Computed values

Na4BaP2 (space group R-3m)
functional: r2SCAN+rVV10
mean Bader basin volume V_Bader of Na: 10.9 Å³
mean Bader basin volume V_Bader of Ba: 30.3 Å³
mean Bader basin volume V_Bader of P: 50.5 Å³

AgNO3 (silver nitrate) (space group R3c)
functional: HSE
computed minimum direct band gap: 3.74 eV
computed fundamental gap including spin–orbit effects: 3.52 eV

Na2CdSi2O6 (space group Pmn2_1)
functional: r²SCAN
computed energy band gap: 3.7 eV

Sc2HfRu3 (space group P4/mmm)
functional: r²SCAN
intraband plasma frequency: 6.32 eV
RMS Fermi velocity: 6.91 ×10⁵ m/s
electrical resistivity times electron MFP: 9.04 ×10⁻¹⁶ Ω m²
minimum plasma frequency: 6.24 eV
ħω_p (max): 6.37 eV
figure of merit ρλ along the optimal transport axis: 8.91 ×10⁻¹⁶ Ω m²

YZrPt2 (space group P2_1/m)
functional: r²SCAN
formation energy from the elements: -1.3 eV/atom

CsPbTaO4 (space group P21/m)
functional: r2SCAN+rVV10
per-atom electron population of the occupied Ta(5d) states: 2.5
DOS-weighted average of E − E_VBM over occupied Ta 5d states: -2.77 eV
per-atom electron population of the occupied O(2p) states: 4.9
DOS-weighted average of E − E_VBM over occupied O 2p states: -1.80 eV

YMgPtCu (space group F-43m)
functional: r²SCAN
distance between the nearest magnesium and platinum atoms: 2.88 Å
distance between the nearest yttrium and copper atoms: 2.88 Å
distance between the nearest yttrium and platinum atoms: 2.88 Å

Rb2ThUN4 (space group P2/m)
functional: r²SCAN
distance between the nearest uranium and nitrogen atoms: 2.13 Å
distance between the nearest thorium and nitrogen atoms: 2.43 Å
distance between the nearest rubidium and nitrogen atoms: 3.04 Å

Cs2Sn(NH2)6 (space group P-3), 119Sn Mössbauer spectrum
functional: r2SCAN+rVV10
Sn isomer shift δ (vs. CaSnO3 or SnO2): 0.39 mm/s
ΔEQ(Sn): 0.10 mm/s
Sn-site Vzz: -1.15 ×10²¹ V/m²
η of the EFG at Sn: 0.00

Th2ZrB6C3 (space group P6/mmm)
functional: r²SCAN
real part of the dielectric function at 633 nm: 1.3
imaginary permittivity ε″ at 633 nm: 13

TaRhIr2 (space group P4/mmm)
functional: r²SCAN
remark: metallic, and in good metals electrons carry most of the heat
electronic thermal conductivity from the Wiedemann–Franz law at 300 K: 88 W/(m·K)
K/μ: 1.60
speed of sound (longitudinal): 5.66 km/s
transverse sound velocity: 3.31 km/s
average acoustic velocity: 3.67 km/s
θ_Debye: 446 K
minimum lattice thermal conductivity: 1.1 W/(m·K)

LaAmBr4 (space group C2/c)
functional: r2SCAN+rVV10
electron DOS mass mde: 4.9 m₀
NC (300 K): 2.7e+20 per cm³
energy difference from the first conduction band to the next with the same spin: 0.00 eV
effective hole mass: 0.30 m₀
valence-band density-of-states effective mass: 2.7 m₀
effective DOS Nv (T = 300 K): 1.1e+20 per cm³